platinum sulfide (PtS) (P4$_2$/mmc), Si-on-S substitution, substituted fraction x = 1/16
functional: PBEsol
remark: doubtful
substitution energy: 1.82 eV

Ti-Sn compound Ti$_{10}$Sn$_7$ (P-31m), Zr-on-Ti substitution (14-fold site), substituted fraction x = 1/20
functional: HSE06
remark: doubtful: it includes the strain energy of another functional's geometry
substitution energy: -0.15 eV

Ag2SnTiS4 (Pmn21), Li substituting for Sn, 1 in 4
functional: HSE06
remark: doubtful: it includes the strain energy of another functional's geometry
substitution energy: -1.29 eV

stannite-type Ag$_2$ZnSnS$_4$, Se-on-Ag substitution, substituted fraction x = 1/10
functional: SCAN+rVV10
remark: doubtful: it includes the strain energy of another functional's geometry
substitution energy: 2.20 eV

iron aluminum silicide (FeAl$_3$Si$_2$) (Pbcn), Bi-on-Si substitution, substituted fraction x = 1/8
functional: HSE06
substitution energy: 1.70 eV

Ti-Ru compound Ti$_3$Ru (P4/mmm), Hf-on-Ti substitution (14-fold site), substituted fraction x = 1/24
functional: PET-MAD-S 1.6 (machine-learned potential)
substitution energy: 0.18 eV

Ti-V-W compound TiV$_5$W$_2$ (I4/mmm), Sc-on-Ti substitution, substituted fraction x = 1/4
functional: rev-vdW-DF2
remark: doubtful: it includes the strain energy of another functional's geometry
substitution energy: 1.01 eV

yttrium silver sulfide (YAgS$_2$) (P2/m), Hg-on-Ag substitution, substituted fraction x = 1/8
functional: WC
remark: doubtful: it includes the strain energy of another functional's geometry
substitution energy: 0.79 eV

indium gallium arsenide (In$_5$Ga$_3$As$_8$) (R3), Pb-on-Ga substitution, substituted fraction x = 1/6
functional: r2SCAN
substitution energy: 0.76 eV

tin indium oxide (SnInO$_4$) (I-4m2), Ga-on-Sn substitution, substituted fraction x = 1/5
functional: r2SCAN
substitution energy: 2.06 eV

Ca-Y-In compound CaYIn$_6$ (P4/mmm), La-on-Y substitution, substituted fraction x = 1/4
functional: HSE06
remark: doubtful: it includes the strain energy of another functional's geometry
substitution energy: -0.22 eV

silver indium selenide (AgInSe$_2$) (R-3m), Sn-on-In substitution, substituted fraction x = 1/7
functional: r2SCAN
substitution energy: 0.42 eV

IrPtSi (F-43m), As substituting for Si, 1 in 8
functional: HSE06
substitution energy: 1.48 eV

BaIn4Ge2 (P42/mnm), Sn substituting for Ge, 1 in 8
functional: HSE06
substitution energy: -0.16 eV

Sn2S3Te (P3m1), Ge substituting for Sn (next to 3 S and 3 Te), 1 in 8
functional: HSE06+D3(BJ)
remark: doubtful: it includes the strain energy of another functional's geometry
substitution energy: 0.67 eV

IrO2 (P42/mnm), Lu substituting for Ir, 1 in 8
functional: PBEsol
substitution energy: -5.65 eV